Calculations on Sc2WN4 [Fd-3m] with r2SCAN yield an average volume per atom of 12.2 Å³/atom. Calculations on tetragonal Pt7NbB [P4/mcc, tetragonal] with LDA yield a volumetric mass density of 18.74 g cm⁻³, a decomposition energy (negative if stable) of 187 meV atom⁻¹ and a N(EF) of 0.67 per eV per atom. Calculations on cubic Co2MnMo [Fm-3m, cubic] with r2SCAN yield a largest atomic magnetic moment of 3.51 μ_B, a saturation magnetization of 1.55 T, a modulus of the electron spin polarization P(EF) of 28 % and an energetic preference for ferromagnetism over the lowest-lying alternative ordering of 110 meV per magnetic atom. With band alignment in G0W0 (on r2SCAN's bands), we obtain for rhombohedral Ta3HgCaTl3O14(11-20) [R-3m, rhombohedral] (remark: from the mean of two faces 0.5 eV apart; a learned potential puts a cut that couldn't be used 0.10 J/m² lower) an E_vac − E_VBM at the G0W0 level of 8.22 eV and a G0W0 electron affinity of the most stable surface of 6.17 eV. Calculations on cubic GaLa3N(210) [Pm-3m, cubic] with r2SCAN yield an E_surf of 1.01 J/m2. With r2SCAN, we obtain for calcite-type ScBO3 a self-trapping energy of the electron polaron of 0.45 eV, a depth of the electron polaron state below the conduction band minimum of 1.46 eV and a Sc-site electron polaron level below the conduction band edge of 1.46 eV. With r2SCAN+D4, we obtain for rhombohedral Cr7Ga2Te16 [R-3m, rhombohedral] a calculated band-gap energy of 0.00 eV. Calculations on trigonal K2TeO3 [P-3, trigonal] with r2SCAN+rVV10 yield a shear modulus μ of 16 GPa and a Young's modulus of 42 GPa. Calculations on orthorhombic W26C27 [Amm2, orthorhombic] with r2SCAN yield a formation enthalpy of -0.07 eV/atom. Calculations on Bi2Hf5Ti17O48 [P2] with HSE06 yield a magnetic moment of 0.00 μB/atom. With r2SCAN, we obtain for cubic Co21Sc2B6 [Fm-3m, cubic] a magnetic moment of 1.00 μB/atom. With r2SCAN, we obtain for hexagonal Hf3Ti3BBi2 [P-62m, hexagonal] an average volume per atom of 19.0 Å³/atom.